DFT results

orthorhombic TaRu₃Co₂Al₄ (#38) | GGA-PBEsol | density of states N(E) averaged over approximately EF ± 0.2 eV: 0.378 states/eV per atom | VRH shear modulus G: 117.6 GPa | modulus of elasticity (Hill average): 298.7 GPa | Poisson's ratio (Voigt–Reuss–Hill average): 0.271 | isotropic aggregate VP: 6.432 km/s | transverse acoustic velocity vT in polycrystalline form: 3.608 km/s
cubic SrTl(110) surface (#221), 14.2 Å film | r2SCAN+D3(BJ) | density of states N(E) averaged over approximately EF ± 0.2 eV: 0.583 states/eV per atom
monoclinic Ti₆Ni₂N(100) surface (#12), 15.1 Å film | GGA-PBEsol | density of states N(E) averaged over approximately EF ± 0.2 eV: 1.121 states/eV per atom
tetragonal ScAlGe(100) surface (#129), 11.6 Å film | GGA-PBEsol | density of states N(E) averaged over approximately EF ± 0.2 eV: 0.578 states/eV per atom
hexagonal ScNi₂Sb(10-10) surface (#194), 10.9 Å film | LDA | density of states N(E) averaged over approximately EF ± 0.2 eV: 0.692 states/eV per atom
LaPd₄In₂, (101)-oriented slab, about 9 Å thick (on the ordered crystal's own axes) | GGA-PBEsol | density of states N(E) averaged over approximately EF ± 0.2 eV: 0.495 states/eV per atom
TaRuRhGe, (100)-oriented slab, about 8 Å thick, with Ir for the outermost Rh | HSE | density of states N(E) averaged over approximately EF ± 0.2 eV: 0.447 states/eV per atom
ScFeAl2 (P4/mmm) | HSE | density of states N(E) averaged over approximately EF ± 0.2 eV: 0.294 states/eV per atom | spin polarization near the Fermi level: 24.51 % | largest local magnetic moment (spin contribution): 2.669 μ_B
tetragonal HfAuIn(110) surface (#139), 9.5 Å film | r2SCAN+SOC | density of states N(E) averaged over approximately EF ± 0.2 eV: 0.454 states/eV per atom
tetragonal ZrPd₂Cu(100) surface (#139), 7.9 Å film | GGA-PBEsol | density of states N(E) averaged over approximately EF ± 0.2 eV: 0.888 states/eV per atom
beta-nickel monosulfide(11-20) surface, 4.7 Å film | r²SCAN | density of states N(E) averaged over approximately EF ± 0.2 eV: 0.740 states/eV per atom
rhombohedral Sb₃Te₂(11-20) surface (#166), 10.5 Å film | LDA | density of states N(E) averaged over approximately EF ± 0.2 eV: 0.447 states/eV per atom